Computed values

We ran r2SCAN meta-GGA on W substituting for Cu at the coincidence interface of Al-terminated θ-CuAl2(001) with Ta-terminated WC-type TaN(0001) (one solute atom per 1.08 nm², matched at 3:15 surface cells, rotated by 15°, TaN strained by 0.1% and -3.7%) (remark: not checked against measurements; an idealized interface, with no sites tried inside the TaN) and found that its E_seg,min (from a substitutional site in bulk CuAl₂, negative if bound) is -1.38 eV.